Calculated properties

Compound, Case, Functional, Remark, Result
clean copper (111) surface, "reaction [C4H9S]* + Hf(NEtMe)4 → NEtMe* + [C4H9S]Hf(NEtMe)3* (Hf(NEtMe)4 = tetrakis(ethylmethylamido)hafnium) at a full inhibitor layer of butanethiol (bound by BuSH → C4H9S* + ½ H2; 6.1 per nm²), less one molecule per cell,, 1.48 nm² cell", r2SCAN+rVV10, "a surface atom is drawn up, over an unknown barrier; an inhibitor lifts off the surface, over an unknown barrier; an unconfirmed saddle", reacting Hf-S distance at the transition state 2.75 Å; reacting Hf-N distance at the transition state 3.02 Å; reacting N-Cu distance at the transition state 1.83 Å; reacting S-Cu distance at the transition state 2.12 Å
a-HfO2 (6.7 OH/nm²), "reaction [C4H9S]* + Hf(MeCp)2Me2 → Me* + [C4H9S]Hf(MeCp)2Me (Hf(MeCp)2Me2 = dimethylbis(methylcyclopentadienyl)hafnium) at a full inhibitor layer of butanethiol (bound by BuSH + OH* → C4H9S* + H2O; 3.3 per nm²), less one molecule per cell,, 1.19 nm² cell", r2SCAN+rVV10, one patch of a glass that a learned potential made, shorter reacting Hf-S distance at the transition state 2.90 Å; longer of the two reacting Hf-S distances at the TS 3.02 Å; shorter reacting C-Hf distance at the transition state 2.51 Å; longer of the two reacting C-Hf distances at the TS 2.56 Å